At the r2SCAN, for one domain at 0 K level, rhombohedral AlAuSiO₄ (R3c) shows an abs(d33) of 5.5 pC/N.
According to r2SCAN+rVV10, for one domain at 0 K, tetragonal ordered Mg₀.₅Cd₀.₅Se (P4̄m2) has an abs(d33) of 0.0 pC/N.
At the r2SCAN+rVV10, for one domain at 0 K level, orthorhombic Ca₃Ga₄O₉ (calcium gallium oxide) (Cmm2) shows an abs(d33) of 0.8 pC/N.
At the r2SCAN, for one domain at 0 K level, wurtzite magnesium sulfide (P6₃mc) shows an abs(d33) of 12.7 pC/N.
According to PBEsol, for one domain at 0 K, orthorhombic Bi₂₄V₂O₄₁ (bismuth vanadium oxide) (P222) has an abs(d33) of 0.0 pC/N.
According to r2SCAN, for one domain at 0 K, AlSiCN (P3m1) has an abs(d33) of 2.6 pC/N.
According to r2SCAN, for one domain at 0 K, orthorhombic silver(III) oxide (Ag₂O₃) (Fdd2) has an abs(d33) of 2.2 pC/N.
At the r2SCAN, for one domain at 0 K level, orthorhombic CaHo₂ZrN₄ (calcium holmium zirconium nitride) (Fmm2) shows an abs(d33) of 9.1 pC/N.
According to r2SCAN, for one domain at 0 K, zinc telluride (ZnTe) has an abs(d33) of 0.0 pC/N.
According to r2SCAN, for one domain at 0 K, tetragonal CdBeS₂ (cadmium beryllium sulfide) (I4̄2d) has an abs(d33) of 0.0 pC/N.
At the r2SCAN, for one domain at 0 K level, tetragonal Zn₃Mn₉O₁₆ (zinc manganese oxide) (P4̄m2) shows an abs(d33) of 0.0 pC/N.
At the r2SCAN+rVV10, for one domain at 0 K level, rhombohedral ordered MgTe₀.₅Se₀.₅ (R3m) shows an abs(d33) of 5.2 pC/N.
According to r2SCAN+U, for one domain at 0 K, Cs3VF8 (P63mc) has an abs(d33) of 10.1 pC/N.
According to r2SCAN, for one domain at 0 K, Sr-åkermanite (Sr2MgSi2O7) (P-421m) has an abs(d33) of 0.0 pC/N.
At the r2SCAN+U, for one domain at 0 K level, Ba3Fe2WO9 (P63mc) shows an abs(d33) of 2.5 pC/N.
According to r2SCAN, for one domain at 0 K, orthorhombic ordered Mg₀.₂Zn₀.₈O (Cmc2₁) has an abs(d33) of 12.8 pC/N.